Q: What does r2SCAN+rVV10 give for an S atom (in ClOS; bonded to O and Cl) of reacted SOCl2 (split into ClOS (on Si) and Cl (on Ge)) on (100)-oriented Si₀.₅Ge₀.₅ in the 2×1 dimer reconstruction with one chemisorbed H at every dimer atom (coverage 0.82 per nm²) (remark: one random arrangement of the alloy; other products may be lower)?
A: The bond length S-O is 1.63 Å, the bond length S-Cl is 2.05 Å and the height above the adsorbate-free surface's top heavy atom is 2.4 Å.

Task: estimate the r2SCAN+rVV10 result for an S atom (bonded to O and Si of the surface) of adsorbed atomic S on (101) surface of α-cristobalite SiO₂ with a single-silanol density of 4.9 nm⁻² (coverage 0.61 per nm²) (remark: at best metastable, as a reacted form is lower; a bond of the surface opens).
Answer: bond length S-O (to the surface) 1.67 Å, bond length S-Si (to the surface) 2.11 Å and height above the adsorbate-free surface's top heavy atom -0.1 Å